Calculated properties

According to HSE06 on r²SCAN geometries, a Zn atom (bonded to 4 O; 3.81 Å from the defect) at interstitial H (charge -1; as a hydroxyl; nearest metals Zn at 2.2 Å, Zn at 2.3 Å, Ga at 2.4 Å, In at 2.7 Å and In at 3.0 Å) in amorphous-phase InGaZnO4 (remark: such values missed their lab check; a learned potential made the glass; it may ionize in a larger cell; metals trap two of the electrons, and in HSE06 such forms are almost never as stable as charge +1; includes a lasting rearrangement of the glass) has a quadrupole coupling C_Q of ⁶⁷Zn of -21.1 MHz.